Relaxed structures from a DFT study of Ga on As's site near the interface of pseudomorphic Al0.25Ga0.75As on GaAs(001)

They can include metastable forms and reference structures, such as a clean host or a free molecule. Learned potentials proposed many of the starting structures, and made any amorphous part.

A periodic cell (Al12As95Ga85, charge +3, net moment 1 μB), relaxed in r2SCAN:
192
Lattice="11.3359 0 0 0 11.3359 0 0 0 34.0223" pbc="T T T"
As 1.416 1.417 0.695
As 7.084 1.417 0.694
As 4.253 4.254 0.694
As 9.921 4.254 0.695
As 1.417 7.085 0.694
As 7.084 7.085 0.695
As 4.253 9.922 0.695
As 9.921 9.922 0.694
Ga 2.836 0.004 2.12
Ga 8.504 0.003 2.119
Ga 0.003 2.837 2.12
Ga 5.67 2.837 2.119
Ga 2.836 5.671 2.119
Ga 8.505 5.671 2.12
Ga 0.002 8.505 2.119
Ga 5.67 8.506 2.12
As 4.255 1.421 3.53
As 9.923 1.42 3.53
As 1.42 4.256 3.53
As 7.087 4.256 3.53
As 4.255 7.088 3.53
As 9.922 7.088 3.53
As 1.419 9.924 3.531
As 7.087 9.924 3.53
Ga 0.003 0.005 4.955
Ga 5.672 0.005 4.953
Ga 2.838 2.84 4.952
Ga 8.505 2.838 4.952
Ga 0.004 5.673 4.953
Ga 5.672 5.673 4.955
Ga 2.837 8.506 4.952
Ga 8.506 8.507 4.952
As 1.423 1.425 6.365
As 7.089 1.422 6.364
As 4.256 4.257 6.367
As 9.923 4.257 6.364
As 1.421 7.091 6.364
As 7.09 7.091 6.365
As 4.256 9.925 6.364
As 9.922 9.923 6.366
Ga 2.839 0.006 7.784
Ga 8.506 0.006 7.786
Ga 0.004 2.841 7.784
Ga 5.673 2.838 7.787
Ga 2.837 5.675 7.787
Ga 8.507 5.673 7.784
Ga 0.005 8.508 7.786
Ga 5.672 8.508 7.784
As 4.257 1.424 9.201
As 9.926 1.422 9.197
As 1.422 4.259 9.201
As 7.094 4.257 9.201
As 4.255 7.095 9.201
As 9.924 7.089 9.202
As 1.421 9.927 9.197
As 7.087 9.926 9.202
Ga 0.006 0.007 10.615
Ga 5.67 0.005 10.62
Ga 2.838 2.839 10.616
Ga 8.514 2.838 10.615
Ga 0.004 5.671 10.62
Ga 5.673 5.675 10.611
Ga 2.837 8.516 10.615
Ga 8.503 8.505 10.613
As 1.421 1.423 12.032
As 7.096 1.424 12.034
As 9.935 4.246 12.042
As 4.257 4.259 12.026
As 1.422 7.098 12.034
As 7.089 7.09 12.032
As 4.245 9.936 12.042
As 9.924 9.925 12.03
Ga 5.677 2.847 13.438
Ga 2.845 5.679 13.437
Ga 8.51 5.666 13.435
Ga 5.665 8.512 13.435
Ga 11.328 8.507 13.446
Ga 8.505 11.329 13.446
Ga 2.827 0.022 13.467
Ga 0.021 2.829 13.467
As 4.252 1.446 14.869
As 9.937 1.407 14.883
As 1.444 4.254 14.868
As 7.092 4.258 14.855
As 4.257 7.094 14.855
As 9.919 7.085 14.858
As 1.405 9.938 14.884
As 7.083 9.921 14.858
Ga 5.675 0.023 16.259
Ga 8.489 2.819 16.264
Ga 0.022 5.677 16.258
Ga 5.696 5.697 16.259
Ga 2.818 8.491 16.264
Ga 8.477 8.479 16.262
Ga 2.899 2.902 16.357
Ga 11.262 11.265 16.372
Ga 1.434 1.429 17.582
As 7.082 1.416 17.694
As 4.316 4.316 17.7
As 9.919 4.254 17.659
As 1.415 7.084 17.694
As 7.085 7.086 17.689
As 4.253 9.921 17.66
As 9.856 9.857 17.714
Ga 5.683 2.848 19.099
Ga 2.847 5.684 19.098
Ga 8.492 5.673 19.147
Ga 5.672 8.493 19.147
Ga 11.319 8.476 19.107
Ga 8.474 11.32 19.107
Ga 11.226 2.91 19.218
Ga 2.908 11.23 19.217
As 4.243 1.45 20.522
As 9.896 1.385 20.54
As 1.45 4.242 20.521
As 7.089 4.242 20.541
As 4.242 7.089 20.541
As 9.915 7.078 20.544
As 1.386 9.896 20.54
As 7.078 9.915 20.544
Ga 2.827 2.827 21.993
Ga 8.486 2.843 21.989
Al 5.666 5.666 21.959
Al 11.324 5.659 21.957
Ga 2.843 8.486 21.989
Ga 8.496 8.496 21.979
Al 5.66 11.324 21.957
Al 11.334 11.334 21.974
As 1.409 1.409 23.383
As 7.069 1.407 23.374
As 9.927 4.245 23.377
As 4.255 4.255 23.376
As 1.407 7.069 23.373
As 7.077 7.077 23.374
As 4.245 9.927 23.378
As 9.917 9.917 23.377
Ga 5.662 2.834 24.807
Ga 11.334 2.828 24.811
Ga 2.834 5.662 24.807
Ga 8.497 5.665 24.804
Ga 5.665 8.498 24.804
Ga 11.326 8.495 24.804
Ga 2.828 11.334 24.811
Ga 8.495 11.327 24.804
As 4.245 1.416 26.215
As 9.91 1.416 26.212
As 1.415 4.246 26.215
As 7.085 4.245 26.212
As 4.245 7.085 26.212
As 9.914 7.082 26.213
As 1.415 9.91 26.212
As 7.081 9.914 26.213
Ga 2.832 2.833 27.644
Ga 8.498 2.831 27.645
Al 5.665 5.666 27.628
Al 11.334 5.665 27.631
Ga 2.83 8.499 27.645
Ga 8.498 8.498 27.644
Al 5.664 11.335 27.631
Al 11.329 11.329 27.626
As 1.409 1.409 29.043
As 7.079 1.411 29.047
As 4.253 4.253 29.046
As 9.92 4.252 29.046
As 1.411 7.079 29.047
As 7.078 7.078 29.046
As 4.252 9.92 29.046
As 9.92 9.92 29.046
Ga 8.5 -0.001 30.471
Ga 5.666 2.833 30.47
Ga 11.334 2.831 30.469
Ga 2.833 5.667 30.47
Ga 8.5 5.666 30.47
Ga 5.666 8.501 30.47
Ga 11.334 8.5 30.471
Ga 2.83 11.334 30.469
As 4.248 1.418 31.882
As 9.917 1.417 31.883
As 1.417 4.249 31.882
As 7.085 4.249 31.883
As 4.248 7.086 31.883
As 9.916 7.086 31.883
As 1.417 9.917 31.883
As 7.085 9.917 31.883
Al 0.001 0.002 33.301
Al 5.668 0.001 33.3
Ga 2.834 2.835 33.308
Ga 8.502 2.835 33.308
Al 0 5.668 33.3
Al 5.668 5.669 33.301
Ga 2.834 8.503 33.308
Ga 8.502 8.503 33.308

A periodic cell (Al12As95Ga85, charge +4), relaxed in r2SCAN:
192
Lattice="11.3359 0 0 0 11.3359 0 0 0 34.0223" pbc="T T T"
As 1.416 1.417 0.691
As 7.084 1.417 0.69
As 4.252 4.252 0.69
As 9.919 4.252 0.691
As 1.416 7.085 0.69
As 7.084 7.085 0.691
As 4.251 9.92 0.691
As 9.919 9.92 0.691
Ga 2.835 0.002 2.121
Ga 8.502 0.002 2.121
Ga 0.001 2.835 2.121
Ga 5.669 2.836 2.121
Ga 2.835 5.67 2.121
Ga 8.503 5.669 2.122
Ga 0.001 8.503 2.121
Ga 5.668 8.504 2.122
As 4.253 1.419 3.526
As 9.921 1.418 3.527
As 1.418 4.255 3.526
As 7.085 4.254 3.527
As 4.253 7.086 3.527
As 9.921 7.087 3.527
As 1.417 9.922 3.527
As 7.085 9.922 3.527
Ga 0.002 0.003 4.96
Ga 5.67 0.004 4.958
Ga 2.837 2.838 4.957
Ga 8.504 2.836 4.957
Ga 0.002 5.671 4.958
Ga 5.67 5.671 4.96
Ga 2.835 8.505 4.957
Ga 8.504 8.505 4.958
As 1.421 1.422 6.363
As 7.087 1.42 6.363
As 4.254 4.255 6.365
As 9.921 4.254 6.362
As 1.419 7.088 6.363
As 7.088 7.089 6.364
As 4.253 9.922 6.362
As 9.92 9.921 6.364
Ga 2.837 0.004 7.791
Ga 8.504 0.004 7.793
Ga 0.003 2.838 7.791
Ga 5.671 2.836 7.794
Ga 2.835 5.672 7.794
Ga 8.505 5.67 7.792
Ga 0.003 8.505 7.793
Ga 5.669 8.506 7.792
As 4.254 1.422 9.2
As 9.923 1.42 9.197
As 1.42 4.255 9.2
As 7.091 4.254 9.201
As 4.253 7.092 9.201
As 9.922 7.085 9.201
As 1.418 9.924 9.197
As 7.084 9.924 9.202
Ga 0.003 0.004 10.622
Ga 5.667 0.004 10.626
Ga 2.835 2.837 10.623
Ga 8.511 2.836 10.623
Ga 0.002 5.668 10.626
Ga 5.671 5.672 10.618
Ga 2.835 8.513 10.623
Ga 8.501 8.502 10.618
As 1.418 1.42 12.033
As 7.091 1.422 12.035
As 9.933 4.242 12.043
As 4.254 4.256 12.028
As 1.42 7.093 12.035
As 7.087 7.088 12.033
As 4.241 9.935 12.043
As 9.92 9.922 12.029
Ga 5.675 2.846 13.444
Ga 2.845 5.677 13.444
Ga 8.509 5.664 13.438
Ga 5.663 8.511 13.438
Ga 11.325 8.503 13.449
Ga 8.501 11.326 13.448
Ga 2.824 0.019 13.471
Ga 0.018 2.825 13.471
As 4.246 1.443 14.875
As 9.932 1.402 14.882
As 1.442 4.249 14.873
As 7.092 4.256 14.857
As 4.255 7.094 14.857
As 9.918 7.082 14.859
As 1.401 9.934 14.882
As 7.08 9.919 14.859
Ga 5.676 0.023 16.259
Ga 8.488 2.814 16.265
Ga 0.022 5.679 16.259
Ga 5.697 5.698 16.259
Ga 2.814 8.49 16.265
Ga 8.474 8.476 16.261
Ga 2.91 2.915 16.36
Ga 11.253 11.255 16.368
Ga 1.43 1.421 17.558
As 7.081 1.415 17.695
As 4.321 4.321 17.705
As 9.92 4.251 17.655
As 1.414 7.083 17.695
As 7.085 7.085 17.69
As 4.251 9.92 17.657
As 9.851 9.852 17.713
Ga 5.689 2.85 19.1
Ga 2.85 5.691 19.099
Ga 8.492 5.675 19.149
Ga 5.674 8.493 19.149
Ga 11.317 8.474 19.104
Ga 8.472 11.317 19.104
Ga 11.206 2.94 19.247
Ga 2.936 11.211 19.244
As 9.896 1.38 20.538
As 4.248 1.457 20.526
As 1.457 4.247 20.525
As 7.091 4.243 20.543
As 4.243 7.091 20.543
As 9.916 7.079 20.544
As 1.381 9.897 20.539
As 7.079 9.916 20.545
Al 0.001 0 21.977
Ga 2.828 2.828 21.999
Ga 8.488 2.845 21.988
Al 5.667 5.667 21.959
Al 11.323 5.663 21.959
Ga 2.845 8.488 21.988
Ga 8.497 8.497 21.978
Al 5.663 11.323 21.959
As 1.41 1.41 23.385
As 7.071 1.407 23.373
As 9.928 4.245 23.377
As 4.257 4.257 23.378
As 1.407 7.072 23.373
As 7.078 7.078 23.374
As 4.245 9.928 23.377
As 9.917 9.918 23.375
Ga 5.664 2.835 24.804
Ga 11.335 2.829 24.81
Ga 2.835 5.664 24.805
Ga 8.498 5.666 24.801
Ga 5.666 8.498 24.801
Ga 11.327 8.497 24.802
Ga 2.829 11.335 24.81
Ga 8.497 11.327 24.802
As 4.246 1.416 26.213
As 9.91 1.416 26.21
As 1.416 4.247 26.213
As 7.087 4.246 26.21
As 4.246 7.087 26.21
As 9.914 7.083 26.21
As 1.416 9.911 26.21
As 7.082 9.914 26.21
Al 5.665 -0.001 27.628
Ga 2.833 2.833 27.639
Ga 8.499 2.831 27.64
Al 5.666 5.666 27.624
Al 11.334 5.666 27.628
Ga 2.831 8.499 27.64
Ga 8.498 8.499 27.639
Al 11.329 11.33 27.624
As 1.41 1.41 29.039
As 7.08 1.412 29.043
As 4.252 4.253 29.042
As 9.92 4.252 29.042
As 1.412 7.08 29.043
As 7.079 7.079 29.041
As 4.252 9.92 29.042
As 9.919 9.919 29.043
Ga 8.499 -0.001 30.468
Ga 5.666 2.834 30.467
Ga 11.334 2.831 30.466
Ga 2.833 5.666 30.467
Ga 8.5 5.667 30.467
Ga 5.666 8.501 30.467
Ga 11.334 8.5 30.468
Ga 2.83 11.334 30.466
As 4.247 1.417 31.877
As 9.916 1.417 31.878
As 1.417 4.248 31.877
As 7.085 4.249 31.878
As 4.248 7.086 31.878
As 9.916 7.085 31.878
As 1.417 9.917 31.878
As 7.085 9.916 31.878
Al 0 0.001 33.3
Al 5.667 0 33.3
Ga 2.833 2.834 33.306
Ga 8.502 2.834 33.307
Al -0.001 5.667 33.3
Al 5.668 5.668 33.3
Ga 2.834 8.502 33.307
Ga 8.501 8.502 33.307

A periodic cell (Al12As95Ga85, net moment 2 μB), relaxed in r2SCAN:
192
Lattice="11.3359 0 0 0 11.3359 0 0 0 34.0223" pbc="T T T"
As 1.414 1.414 0.698
As 7.082 1.414 0.697
As 4.254 4.254 0.697
As 9.922 4.253 0.697
As 1.414 7.082 0.697
As 7.082 7.082 0.698
As 4.253 9.922 0.697
As 9.921 9.921 0.697
Ga 2.835 0 2.118
Ga 8.502 0 2.117
Ga 0.001 2.834 2.118
Ga 5.669 2.834 2.117
Ga 2.835 5.668 2.117
Ga 8.503 5.668 2.118
Ga 0.001 8.502 2.117
Ga 5.668 8.502 2.118
As 4.254 1.416 3.532
As 9.921 1.415 3.532
As 1.418 4.251 3.532
As 7.086 4.25 3.533
As 4.253 7.083 3.532
As 9.921 7.084 3.532
As 1.418 9.918 3.532
As 7.086 9.919 3.532
Ga 5.67 0 4.95
Ga 2.837 2.834 4.948
Ga 8.504 2.833 4.949
Ga 5.67 5.667 4.949
Ga 2.836 8.501 4.949
Ga 8.504 8.502 4.949
Ga 0.001 11.335 4.949
Ga 0.002 5.668 4.95
As 1.421 1.416 6.361
As 7.088 1.416 6.366
As 9.922 4.249 6.364
As 4.255 4.25 6.366
As 1.42 7.083 6.366
As 7.088 7.084 6.363
As 4.254 9.918 6.364
As 9.921 9.917 6.366
Ga 2.836 0 7.779
Ga 0.005 2.831 7.779
Ga 5.671 2.832 7.784
Ga 2.837 5.666 7.784
Ga 8.505 5.667 7.78
Ga 0.003 8.501 7.784
Ga 5.672 8.5 7.78
Ga 8.505 11.334 7.784
As 4.251 1.416 9.197
As 9.927 1.414 9.196
As 1.422 4.246 9.197
As 7.091 4.25 9.198
As 4.255 7.086 9.198
As 9.922 7.081 9.198
As 1.42 9.921 9.196
As 7.086 9.916 9.198
Ga 0.007 0.001 10.619
Ga 2.835 2.83 10.62
Ga 8.512 2.833 10.613
Ga 0.003 5.661 10.614
Ga 5.672 5.667 10.613
Ga 2.838 8.507 10.613
Ga 8.505 8.5 10.614
Ga 5.667 11.334 10.614
As 1.421 1.415 12.041
As 7.09 1.415 12.02
As 4.256 4.25 12.029
As 9.931 4.242 12.037
As 1.421 7.084 12.02
As 7.088 7.083 12.031
As 4.247 9.925 12.037
As 9.923 9.917 12.03
Ga 8.504 0.001 13.442
Ga 5.676 2.83 13.44
Ga 2.835 5.67 13.44
Ga 8.51 5.662 13.442
Ga 0.006 8.497 13.441
Ga 5.668 8.505 13.442
Ga 2.833 0.005 13.473
Ga 0.011 2.828 13.473
As 4.254 1.44 14.871
As 9.924 1.396 14.874
As 1.443 4.25 14.871
As 7.09 4.25 14.858
As 4.254 7.085 14.857
As 9.921 7.083 14.858
As 1.4 9.919 14.873
As 7.087 9.917 14.858
Ga 5.67 0.01 16.265
Ga 8.504 2.823 16.27
Ga 0.013 5.666 16.265
Ga 5.686 5.683 16.27
Ga 2.826 8.499 16.269
Ga 8.489 8.485 16.274
Ga 2.858 2.855 16.357
Ga 11.314 11.309 16.355
Ga 1.418 1.42 17.65
As 7.084 1.415 17.696
As 4.295 4.293 17.694
As 9.915 4.259 17.681
As 1.416 7.083 17.696
As 7.084 7.084 17.692
As 4.261 9.913 17.68
As 9.881 9.879 17.698
Ga 5.673 2.844 19.106
Ga 11.307 2.857 19.14
Ga 2.844 5.673 19.105
Ga 8.498 5.672 19.125
Ga 5.672 8.498 19.126
Ga 11.327 8.495 19.108
Ga 2.856 11.306 19.136
Ga 8.497 11.327 19.108
As 4.254 1.429 20.534
As 9.905 1.412 20.54
As 7.09 4.247 20.541
As 1.429 4.257 20.536
As 4.245 7.091 20.541
As 9.918 7.083 20.541
As 1.411 9.907 20.538
As 7.082 9.92 20.541
Al 11.334 0 21.948
Al 5.667 5.669 21.95
Al 5.666 0.001 21.953
Ga 2.834 2.834 21.962
Ga 8.492 2.833 21.972
Al 11.335 5.668 21.954
Ga 2.831 8.495 21.971
Ga 8.5 8.502 21.963
As 1.41 1.414 23.371
As 7.074 1.412 23.383
As 4.253 4.257 23.374
As 9.923 4.252 23.373
As 1.407 7.079 23.383
As 7.078 7.082 23.373
As 4.248 9.927 23.373
As 9.92 9.925 23.374
Ga 2.829 0.003 24.794
Ga -0.001 2.833 24.795
Ga 5.661 2.838 24.799
Ga 2.833 5.666 24.798
Ga 8.5 5.669 24.793
Ga 5.664 8.504 24.793
Ga 11.33 8.505 24.798
Ga 8.5 11.335 24.797
As 4.244 1.42 26.216
As 9.915 1.42 26.214
As 1.415 4.248 26.215
As 7.084 4.252 26.213
As 4.247 7.088 26.213
As 9.913 7.087 26.214
As 1.416 9.92 26.215
As 7.082 9.918 26.214
Al 5.664 0.002 27.625
Al 11.333 0.001 27.627
Ga 2.83 2.835 27.64
Ga 8.499 2.835 27.637
Al 5.666 5.67 27.625
Al 11.333 5.669 27.625
Ga 2.831 8.504 27.637
Ga 8.498 8.502 27.638
As 1.409 1.414 29.05
As 7.078 1.414 29.047
As 4.253 4.257 29.047
As 9.92 4.256 29.047
As 1.41 7.082 29.047
As 7.078 7.082 29.049
As 4.252 9.925 29.048
As 9.92 9.924 29.047
Ga 2.831 0.001 30.469
Ga 8.499 0.001 30.468
Ga 5.666 2.836 30.468
Ga 11.333 2.836 30.469
Ga 2.832 5.67 30.468
Ga 8.5 5.669 30.468
Ga 5.665 8.504 30.468
Ga 11.333 8.503 30.468
As 4.249 1.419 31.886
As 9.916 1.419 31.886
As 1.416 4.251 31.886
As 7.084 4.251 31.886
As 4.248 7.087 31.886
As 9.916 7.086 31.886
As 1.416 9.918 31.886
As 7.084 9.919 31.886
Al -0.001 0.001 33.3
Al 5.667 0.001 33.299
Ga 2.833 2.835 33.308
Ga 8.501 2.835 33.308
Al -0.001 5.669 33.299
Al 5.667 5.669 33.299
Ga 2.833 8.503 33.308
Ga 8.501 8.503 33.308

A periodic cell (Al12As95Ga85, charge -2), relaxed in r2SCAN:
192
Lattice="11.3359 0 0 0 11.3359 0 0 0 34.0223" pbc="T T T"
As 1.414 1.414 0.697
As 7.082 1.414 0.696
As 4.254 4.253 0.696
As 9.921 4.253 0.696
As 1.414 7.082 0.696
As 7.082 7.082 0.696
As 4.253 9.921 0.696
As 9.921 9.921 0.696
Ga 2.834 -0.001 2.118
Ga 8.501 0 2.117
Ga -0.001 2.834 2.118
Ga 5.668 2.833 2.117
Ga 2.834 5.668 2.117
Ga 8.502 5.668 2.118
Ga 0 8.501 2.117
Ga 5.668 8.502 2.118
As 4.253 1.416 3.53
As 9.918 1.416 3.53
As 1.416 4.253 3.53
As 7.084 4.25 3.531
As 4.251 7.084 3.531
As 9.92 7.084 3.531
As 1.417 9.918 3.53
As 7.084 9.92 3.531
Ga 2.835 2.835 4.949
Ga 5.669 0 4.955
Ga 8.502 2.834 4.954
Ga 0 5.668 4.955
Ga 5.667 5.667 4.952
Ga 2.834 8.501 4.954
Ga 8.503 8.503 4.952
Ga -0.001 11.335 4.95
As 1.417 1.417 6.354
As 7.085 1.417 6.367
As 4.251 4.25 6.362
As 9.919 4.25 6.364
As 1.417 7.085 6.367
As 7.085 7.085 6.359
As 4.251 9.919 6.364
As 9.919 9.919 6.362
Ga 2.83 0.003 7.784
Ga 8.504 -0.001 7.792
Ga 0.004 2.83 7.784
Ga 5.666 2.834 7.792
Ga 2.834 5.665 7.792
Ga 8.5 5.669 7.787
Ga 0 8.504 7.792
Ga 5.67 8.5 7.787
As 4.242 1.417 9.194
As 9.927 1.416 9.194
As 1.418 4.242 9.194
As 7.085 4.253 9.195
As 4.254 7.084 9.195
As 9.916 7.084 9.195
As 1.416 9.927 9.194
As 7.085 9.916 9.195
Ga 0.006 0.005 10.636
Ga 2.83 2.829 10.637
Ga 8.509 2.836 10.618
Ga 5.667 5.666 10.63
Ga 11.334 5.66 10.617
Ga 2.837 8.508 10.618
Ga 8.505 8.504 10.63
Ga 5.661 11.333 10.617
As 7.084 1.417 12.001
As 4.25 4.25 12.035
As 9.92 4.25 12.031
As 1.417 7.084 12.001
As 7.085 7.085 12.035
As 4.251 9.919 12.031
As 9.92 9.92 12.034
As 1.417 1.417 12.052
Ga 8.495 0.017 13.448
Ga 5.675 2.817 13.45
Ga 2.817 5.675 13.45
Ga 0.017 8.494 13.448
Ga 11.329 2.841 13.487
Ga 8.504 5.666 13.467
Ga 5.667 8.503 13.467
Ga 2.842 11.329 13.486
As 4.262 1.436 14.863
As 9.906 1.399 14.861
As 7.08 4.247 14.865
As 1.437 4.262 14.863
As 4.248 7.08 14.865
As 9.922 7.092 14.865
As 1.399 9.905 14.861
As 7.093 9.921 14.865
Ga 0.061 0.06 16.331
Ga 2.772 2.771 16.341
Ga 8.515 2.838 16.29
Ga 5.664 5.664 16.301
Ga 11.333 5.657 16.285
Ga 2.839 8.515 16.29
Ga 8.506 8.505 16.306
Ga 5.658 11.332 16.285
Ga 1.412 1.411 17.723
As 7.084 1.416 17.702
As 4.249 4.249 17.677
As 9.908 4.269 17.72
As 1.416 7.084 17.702
As 7.083 7.083 17.695
As 4.268 9.909 17.721
As 9.925 9.925 17.675
Ga 2.796 0.046 19.063
Ga 8.525 0.004 19.114
Ga 0.045 2.796 19.062
Ga 5.649 2.834 19.113
Ga 2.834 5.65 19.114
Ga 8.495 5.676 19.108
Ga 0.003 8.525 19.113
Ga 5.676 8.496 19.107
As 9.909 1.446 20.549
As 7.085 4.248 20.538
As 4.248 7.085 20.539
As 9.923 7.09 20.537
As 1.446 9.909 20.55
As 7.089 9.922 20.537
As 4.267 1.397 20.553
As 1.397 4.266 20.552
Al 0 -0.001 21.916
Ga 2.837 2.838 21.922
Al 5.665 5.665 21.939
Ga 8.507 8.507 21.945
Al 5.681 0.01 21.955
Ga 8.486 2.817 21.96
Al 0.01 5.681 21.955
Ga 2.817 8.486 21.96
As 1.414 1.414 23.359
As 7.079 1.411 23.407
As 4.251 4.251 23.375
As 9.918 4.255 23.37
As 1.411 7.078 23.407
As 7.082 7.082 23.37
As 4.255 9.918 23.37
As 9.928 9.928 23.373
Ga 2.832 0.002 24.772
Ga 0.002 2.832 24.771
Ga 5.658 2.835 24.792
Ga 2.835 5.658 24.792
Ga 8.503 5.667 24.78
Ga 5.667 8.503 24.78
Ga 11.334 8.511 24.791
Ga 8.511 11.335 24.792
As 4.242 1.416 26.219
As 9.926 1.42 26.218
As 1.416 4.242 26.219
As 7.085 4.252 26.216
As 4.252 7.085 26.216
As 9.915 7.087 26.217
As 1.42 9.926 26.218
As 7.087 9.916 26.217
Al 0.004 0.003 27.625
Al 5.667 -0.001 27.617
Ga 2.829 2.829 27.632
Ga 8.503 2.835 27.624
Al -0.001 5.667 27.617
Al 5.669 5.669 27.621
Ga 2.835 8.504 27.624
Ga 8.499 8.5 27.629
As 7.081 1.413 29.046
As 4.253 4.254 29.047
As 9.922 4.255 29.049
As 1.413 7.082 29.046
As 4.255 9.922 29.049
As 9.922 9.922 29.048
As 1.413 1.413 29.058
As 7.081 7.081 29.053
Ga 8.501 0 30.46
Ga 5.668 2.834 30.46
Ga 11.334 2.835 30.465
Ga 2.834 5.668 30.46
Ga 8.502 5.667 30.463
Ga 0 8.502 30.46
Ga 5.667 8.502 30.463
Ga 2.835 11.334 30.465
As 4.252 1.418 31.887
As 9.917 1.417 31.887
As 7.085 4.249 31.887
As 1.418 4.251 31.887
As 4.25 7.085 31.887
As 9.919 7.085 31.887
As 1.417 9.917 31.887
As 7.086 9.919 31.887
Al 0 -0.001 33.297
Al 5.668 0 33.298
Ga 2.834 2.834 33.304
Ga 8.501 2.833 33.305
Al 0 5.668 33.298
Al 5.668 5.668 33.297
Ga 2.833 8.501 33.305
Ga 8.502 8.502 33.304

A periodic cell (Al12As95Ga85, charge -1, net moment 1 μB), relaxed in r2SCAN:
192
Lattice="11.3359 0 0 0 11.3359 0 0 0 34.0223" pbc="T T T"
As 1.414 1.415 0.699
As 7.082 1.414 0.699
As 4.253 4.254 0.699
As 9.921 4.254 0.699
As 1.414 7.082 0.699
As 7.082 7.083 0.699
As 4.253 9.922 0.699
As 9.921 9.921 0.699
Ga 2.833 0 2.119
Ga 8.501 0 2.119
Ga -0.001 2.834 2.119
Ga 5.668 2.834 2.119
Ga 2.833 5.669 2.119
Ga 8.502 5.668 2.119
Ga -0.001 8.502 2.119
Ga 5.667 8.502 2.119
As 4.252 1.417 3.531
As 9.917 1.417 3.531
As 1.416 4.253 3.531
As 7.084 4.251 3.532
As 4.25 7.085 3.532
As 9.919 7.085 3.532
As 1.416 9.918 3.531
As 7.083 9.921 3.532
Ga 11.334 -0.001 4.949
Ga 2.834 2.836 4.948
Ga 8.502 8.503 4.949
Ga 5.667 0.001 4.953
Ga 8.501 2.834 4.952
Ga 0 5.669 4.953
Ga 5.667 5.668 4.95
Ga 2.833 8.502 4.952
As 1.416 1.418 6.354
As 7.084 1.418 6.366
As 4.25 4.252 6.362
As 9.919 4.251 6.363
As 1.416 7.086 6.366
As 7.084 7.086 6.359
As 4.249 9.921 6.363
As 9.918 9.919 6.362
Ga 2.829 0.005 7.779
Ga 8.502 0 7.786
Ga 0.003 2.831 7.779
Ga 5.665 2.836 7.786
Ga 2.834 5.667 7.786
Ga 8.5 5.67 7.78
Ga 5.668 8.502 7.78
Ga 11.334 8.504 7.786
As 4.242 1.42 9.191
As 9.925 1.416 9.192
As 1.418 4.245 9.192
As 7.085 4.255 9.192
As 4.252 7.087 9.193
As 9.915 7.085 9.192
As 1.414 9.928 9.192
As 7.082 9.917 9.193
Ga 0.001 0.003 10.627
Ga 5.659 0 10.608
Ga 2.83 2.833 10.627
Ga 8.508 2.836 10.609
Ga 5.668 5.67 10.618
Ga 11.334 5.662 10.608
Ga 2.834 8.511 10.608
Ga 8.5 8.502 10.618
As 1.416 1.418 12.042
As 7.082 1.418 11.999
As 4.253 4.256 12.029
As 9.919 4.251 12.026
As 1.416 7.087 11.999
As 7.084 7.086 12.033
As 4.248 9.922 12.027
As 9.914 9.917 12.029
Ga 8.485 0.009 13.435
Ga 5.679 2.827 13.437
Ga 2.825 5.684 13.436
Ga 0.007 8.49 13.436
Ga 11.331 2.839 13.469
Ga 8.504 5.666 13.454
Ga 5.664 8.507 13.455
Ga 2.837 11.333 13.47
As 4.262 1.441 14.848
As 9.901 1.396 14.844
As 1.439 4.267 14.845
As 1.394 9.906 14.848
As 7.086 4.25 14.865
As 4.248 7.089 14.865
As 9.918 7.085 14.865
As 7.082 9.921 14.865
Ga 0.03 0.038 16.305
Ga 5.652 0.011 16.275
Ga 2.797 2.804 16.312
Ga 8.514 2.824 16.277
Ga 0.01 5.657 16.273
Ga 5.67 5.672 16.289
Ga 2.823 8.518 16.28
Ga 8.499 8.501 16.293
Ga 1.417 1.412 17.651
As 7.083 1.416 17.699
As 9.951 4.223 17.706
As 4.259 4.259 17.672
As 1.415 7.084 17.699
As 7.084 7.084 17.696
As 9.915 9.916 17.671
As 4.221 9.953 17.712
Ga 5.656 2.842 19.103
Ga 2.843 5.658 19.102
Ga 8.514 5.657 19.117
Ga 5.657 8.514 19.117
Ga 11.33 8.516 19.104
Ga 8.514 11.329 19.102
Ga 2.778 0.06 19.175
Ga 0.051 2.786 19.173
As 7.088 4.244 20.538
As 4.245 7.087 20.539
As 9.925 7.086 20.537
As 7.087 9.923 20.538
As 4.274 1.425 20.569
As 9.899 1.413 20.565
As 1.429 4.27 20.566
As 1.417 9.896 20.568
Al 5.67 5.669 21.945
Al 5.681 0.003 21.967
Ga 2.848 2.845 21.968
Ga 8.487 2.826 21.975
Al 0.004 5.678 21.965
Ga 2.827 8.484 21.976
Ga 8.502 8.501 21.954
Al 11.328 11.325 21.956
As 1.414 1.413 23.373
As 7.08 1.41 23.406
As 4.263 4.262 23.39
As 9.921 4.253 23.378
As 1.411 7.077 23.406
As 7.082 7.081 23.376
As 4.254 9.92 23.378
As 9.917 9.916 23.388
Ga 2.832 0.001 24.791
Ga 0.002 2.831 24.791
Ga 5.665 2.836 24.807
Ga 2.837 5.663 24.808
Ga 8.502 5.667 24.793
Ga 5.668 8.501 24.794
Ga 11.333 8.504 24.806
Ga 8.506 11.332 24.807
As 4.245 1.417 26.224
As 9.923 1.418 26.224
As 1.417 4.244 26.224
As 7.088 4.252 26.224
As 4.253 7.087 26.224
As 9.915 7.083 26.224
As 1.419 9.922 26.224
As 7.084 9.914 26.224
Al 0.003 0.001 27.633
Al 5.666 -0.001 27.629
Ga 2.831 2.83 27.643
Ga 8.504 2.834 27.638
Al 0 5.665 27.629
Al 5.669 5.669 27.631
Ga 2.834 8.504 27.638
Ga 8.5 8.499 27.641
As 1.413 1.412 29.061
As 7.081 1.413 29.052
As 4.254 4.254 29.053
As 9.923 4.254 29.055
As 1.413 7.081 29.052
As 7.08 7.08 29.058
As 4.254 9.923 29.055
As 9.922 9.922 29.053
Ga 8.501 -0.001 30.469
Ga -0.001 2.834 30.473
Ga 5.668 2.833 30.469
Ga 2.834 5.668 30.469
Ga 8.502 5.667 30.471
Ga 0 8.501 30.469
Ga 5.667 8.502 30.471
Ga 2.834 11.335 30.473
As 4.251 1.418 31.891
As 9.917 1.417 31.891
As 7.085 4.249 31.89
As 1.418 4.251 31.891
As 4.249 7.085 31.89
As 9.918 7.085 31.89
As 1.417 9.917 31.891
As 7.085 9.918 31.89
Al -0.001 0 33.302
Al 5.668 0 33.302
Ga 2.834 2.834 33.31
Ga 8.501 2.833 33.31
Al 0 5.668 33.302
Al 5.668 5.668 33.301
Ga 2.833 8.501 33.31
Ga 8.502 8.502 33.309
